With LAK on r2SCAN geometries, we obtain for an O atom (bonded to 2 Ga and 1 Zn; 2.74 Å from the defect) at an O vacancy holding one H (charge -1; as H on metal; the missing O was bonded to 1 In and 2 Ga; nearest metals Ga at 1.5 Å, Zn at 1.6 Å, Zn at 2.3 Å, Ga at 2.5 Å and Ga at 3.0 Å) in amorphous InGaZnO$_{4}$ (a-InGaZnO$_{4}$) (remark: such values missed their lab check; a learned potential made the glass; metals trap two of the electrons, and in HSE06 such forms are almost never as stable as charge +1) a ¹⁷O quadrupole coupling constant (C_Q) of 3.82 MHz.